Computed values

Within DFT (r2SCAN), interstitial O near the interface of orthorhombic Hf0.5Zr0.5O2(100) on amorphous SiO2 (0.2 Å into the orthorhombic Hf0.5Zr0.5O2 from interface 1, bonded to 1 Hf + 2 Zr at charge +1, bonded to 1 Hf + 2 Zr at charge -2) (remark: one site in one model; a metastable level in HSE06; the defect moves or rebonds away from this site; the same calculation in HSE06 missed its lab check) is found to have an ε(0/-1) − E_VBM (orthorhombic Hf0.5Zr0.5O2) of 1.77 eV and an ε(-1/-2) − E_VBM (orthorhombic Hf0.5Zr0.5O2) of 0.51 eV.